Computed values

ordered Hf0.5Zr0.25Ti0.25O2 [I-42m], Va_O^{0} (4-fold site), 24-atom simulation cell
functional: r2SCAN
remark: doubtful: the result may have an error that comes from the set-up or the analysis
average displacement of first-nearest-neighbor atoms away from the defect site: -0.154 Å

InGaAl2P4 [Cm], (010) surface, 9.9 Å film
functional: HSE06@PBE
computed lowest direct bandgap: 2.082 eV